PBE+D3(BJ) run on BiSb₃Te₆ [Pm] finished: volume = 32.0 Å³/atom